CeMgHg₂ (Fm3̄m, cubic) by r²SCAN (remark: the magnetic order is undecided) → max. atomic moment 1.01 μB, magnetization 0.12 T, magnitude of the spin polarisation P at the Fermi energy 28 %, energy by which FM order is favored over the best competing order 0.0 meV per magnetic atom